Relaxed structures from a DFT study of C on O's site next to F on O's site in HfZrO4 (Pc); polar orthorhombic phase, Hf and Zr in alternate (001) planes, on the O site with 1 Hf and 2 Zr at a mean 2.11 Å and the O site with 2 Hf and 2 Zr at a mean 2.19 Å

They can include metastable forms, forms that only their symmetry keeps from distorting, and reference structures, such as a clean host or a free molecule. Many lattices were held, and may come from another functional. Learned potentials proposed many of the starting structures, and made any amorphous part.

A supercell with the defect (1 C, 1 F, 24 Hf, 94 O and 24 Zr atoms, charge -2, net moment 1 μB), relaxed in HSE06:
144
Lattice="-5.2731 -10.1022 5.0861 -5.25 5.0511 -10.1482 5.2808 -5.0511 -10.1641" pbc="T T T"
Zr -0.136 -1.179 -17.762
O -1.397 -4.867 -16.476
O -1.378 0.163 -16.489
O -0.696 -2.199 -15.945
Hf -2.439 -6.221 -15.221
Hf 0.205 -3.873 -15.226
Hf -2.432 -1.174 -15.224
O -3.814 -5.229 -13.965
O -1.174 -4.876 -13.975
O -1.143 0.176 -13.966
O -3.731 -0.155 -13.935
O -4.574 -2.862 -13.461
O -4.544 -7.924 -13.423
O -1.914 -7.224 -13.423
O 0.723 -2.868 -13.427
O -1.908 -2.18 -13.424
Zr -2.775 -8.916 -12.688
Zr -5.419 -6.234 -12.686
Zr -0.124 -6.245 -12.701
Zr -2.789 -3.852 -12.698
Zr 2.5 -3.873 -12.694
Zr -0.123 -1.179 -12.687
Zr -2.755 1.208 -12.67
O -4.016 -10.29 -11.405
O -1.381 -9.914 -11.419
O -4.03 -5.226 -11.423
O 1.235 -5.234 -11.418
O -1.401 -4.862 -11.44
O 3.865 -4.86 -11.409
O -4.005 -0.14 -11.387
O -1.383 0.187 -11.413
O -3.328 -7.908 -10.884
O -5.948 -7.272 -10.87
O -0.696 -7.248 -10.892
O 1.924 -2.857 -10.885
O -3.36 -2.832 -10.892
O -6.029 -2.225 -10.891
O -0.712 -2.195 -10.878
O -3.34 2.209 -10.847
Hf 0.227 -8.927 -10.17
Hf -2.432 -6.219 -10.178
Hf 2.823 -6.239 -10.154
Hf -5.096 -3.876 -10.172
Hf 0.201 -3.865 -10.15
Hf -2.433 -1.156 -10.151
Hf -2.417 -11.275 -10.149
Hf -5.055 -8.935 -10.142
Hf -5.08 1.185 -10.117
O -3.792 -10.273 -8.881
O -1.162 -9.932 -8.903
O -3.814 -5.226 -8.912
O 1.438 -5.246 -8.892
O -6.438 -4.869 -8.871
O -1.19 -4.875 -8.939
O 4.075 -4.877 -8.89
O -3.823 -0.18 -8.875
O -1.218 0.216 -8.888
O -6.447 0.171 -8.836
O -1.919 -12.284 -8.351
O -4.544 -7.914 -8.355
O -1.92 -7.23 -8.393
O -4.566 -2.859 -8.376
O -1.92 -2.165 -8.37
O 0.709 -7.94 -8.346
O -7.153 -7.226 -8.317
O 3.346 -7.233 -8.341
O 0.703 -2.893 -8.339
O -7.189 -2.181 -8.327
O -4.557 2.172 -8.313
Zr -2.787 -3.847 -7.652
Zr -0.148 -11.289 -7.615
Zr -2.767 -8.892 -7.589
Zr 2.482 -8.918 -7.607
Zr -5.396 -6.23 -7.606
Zr -0.15 -6.239 -7.636
Zr -8.05 -3.865 -7.589
Zr 2.46 -3.863 -7.586
Zr -5.406 -1.186 -7.583
Zr -0.161 -1.161 -7.59
Zr -2.776 1.187 -7.598
O -1.412 -9.944 -6.35
O -4.033 -5.197 -6.361
O -1.411 -4.875 -6.444
O -4.032 -10.29 -6.331
O 1.221 -10.287 -6.337
O 1.217 -5.285 -6.322
O -9.303 -5.224 -6.3
O -6.668 -4.864 -6.326
O -4.042 -0.172 -6.324
O -1.41 0.161 -6.317
O -0.765 -7.296 -5.865
O -0.721 -12.311 -5.803
O -3.362 -7.915 -5.812
O 1.92 -7.917 -5.792
O -5.993 -7.236 -5.798
O -8.62 -2.852 -5.775
O 1.982 -2.917 -5.777
O -3.373 -2.838 -5.835
O -5.995 -2.192 -5.787
O -0.74 -2.226 -5.774
O -3.341 2.197 -5.78
Hf 0.171 -13.981 -5.065
Hf -2.444 -11.28 -5.07
Hf -5.068 -8.902 -5.073
Hf 0.164 -8.919 -5.076
Hf -7.722 -6.213 -5.061
Hf -2.431 -6.115 -5.127
Hf -5.087 -3.872 -5.066
Hf 0.144 -3.929 -5.024
Hf -2.434 -1.214 -5.041
O -3.888 -10.366 -3.817
O -1.202 -9.97 -3.837
O -3.928 -5.274 -3.847
O -9.11 -5.237 -3.79
C -1.242 -4.943 -3.784
O -6.501 -4.845 -3.809
O -3.827 -0.169 -3.808
O -1.191 0.19 -3.803
O -1.931 -12.302 -3.27
O -4.57 -7.876 -3.333
F -1.959 -7.403 -3.322
O -7.216 -7.209 -3.257
O -4.544 -2.863 -3.305
O 0.75 -2.828 -3.259
O -1.939 -2.124 -3.213
Zr -5.429 -6.231 -2.551
Zr -2.727 -3.952 -2.585
Zr -0.109 -6.157 -2.517
Zr -0.155 -1.185 -2.526
Zr -2.959 -9.063 -2.424
O -4.014 -5.268 -1.266
O -1.396 -9.964 -1.235
O -1.39 -4.851 -1.15
O -4.009 -10.463 -1.129
O -3.382 -7.933 -0.692
O -5.994 -7.264 -0.726
O -3.347 -2.862 -0.663
O -0.702 -2.174 -0.684
Hf -2.441 -11.321 0.031
Hf -5.085 -8.945 0.009
Hf -2.447 -6.236 0.026
O -3.819 -10.271 1.311
O -3.829 -5.236 1.273
O -4.572 -7.92 1.816
